Computed values

Calculations on an O atom (bonded to 3 In and 1 Zn at 2.07 to 2.31 Å) in amorphous In-Zn oxide (In:Zn = 1:2) (defect-free, quenched sample 5) with HSE06 on r²SCAN geometries (remark: such values missed their lab check; a learned potential made the glass) yield a NQCC C_Q for ¹⁷O of -2.64 MHz.